SrIrIn2 (Cmcm); r2SCAN meta-GGA; interband ε2 at 3 eV 10; interband ε2 at 5 eV 4.8
Ti3Zn2Ga4 (C2/m); r2SCAN meta-GGA; interband ε2 at 3 eV 15; interband ε2 at 5 eV 19
SrMg2Pt3 (P6/mmm); r2SCAN meta-GGA; interband ε2 at 3 eV 7.6; interband ε2 at 5 eV 4.7
La3RhIn3Si2 (P-62m); r2SCAN meta-GGA; interband ε2 at 0.5 eV 11; interband ε2 at 0.75 eV 15; interband ε2 at 1 eV 20; interband ε2 at 1.25 eV 20; interband ε2 at 1.5 eV 31; interband ε2 at 2 eV 26
Ba3Cu11 (Immm); r2SCAN meta-GGA; interband ε2 at 0.5 eV 58; interband ε2 at 0.75 eV 46; interband ε2 at 1 eV 37; interband ε2 at 1.25 eV 25; interband ε2 at 1.5 eV 22; interband ε2 at 2 eV 13
Zr6O (P-31c); r2SCAN meta-GGA; interband ε2 at 3 eV 16; interband ε2 at 5 eV 7.4
Y4CBi2 (I4/mmm); r²SCAN+rVV10; interband ε2 at 0.5 eV 42; interband ε2 at 0.75 eV 25; interband ε2 at 1 eV 17; interband ε2 at 1.25 eV 12; interband ε2 at 1.5 eV 8.1; interband ε2 at 2 eV 5.5
La4PtAl (P21/m); r2SCAN meta-GGA; interband ε2 at 0.5 eV 79; interband ε2 at 0.75 eV 59; interband ε2 at 1 eV 42; interband ε2 at 1.25 eV 35; interband ε2 at 1.5 eV 32; interband ε2 at 2 eV 22
CaYNi2Ge4 (Amm2); r2SCAN meta-GGA; interband ε2 at 3 eV 13; interband ε2 at 5 eV 9.5
Ta3Cr2Ru (P4/mmm); r2SCAN meta-GGA; interband ε2 at 3 eV 25; interband ε2 at 5 eV 15
MgZn6Al2 (Immm); r2SCAN meta-GGA; interband ε2 at 0.5 eV 107; interband ε2 at 0.75 eV 71; interband ε2 at 1 eV 76; interband ε2 at 1.25 eV 77; interband ε2 at 1.5 eV 60; interband ε2 at 2 eV 29
ordered Hf0.5Ti0.5V2 (F-43m); r2SCAN meta-GGA; interband ε2 at 0.5 eV 91; interband ε2 at 0.75 eV 48; interband ε2 at 1 eV 39; interband ε2 at 1.25 eV 35; interband ε2 at 1.5 eV 32; interband ε2 at 2 eV 33
In3Te4 (C2/m); r²SCAN+rVV10; interband ε2 at 3 eV 10; interband ε2 at 5 eV 9.5
La3Rh4Zn4 (Immm); r2SCAN meta-GGA; interband ε2 at 0.5 eV 63; interband ε2 at 0.75 eV 45; interband ε2 at 1 eV 40; interband ε2 at 1.25 eV 35; interband ε2 at 1.5 eV 32; interband ε2 at 2 eV 26
LaPt3P (P4mm); r2SCAN meta-GGA; interband ε2 at 3 eV 13; interband ε2 at 5 eV 8.1
In2Sn2S3 (C2/c); r²SCAN+rVV10; interband ε2 at 0.5 eV 4.1; interband ε2 at 0.75 eV 5.5; interband ε2 at 1 eV 8.7; interband ε2 at 1.25 eV 11; interband ε2 at 1.5 eV 16; interband ε2 at 2 eV 18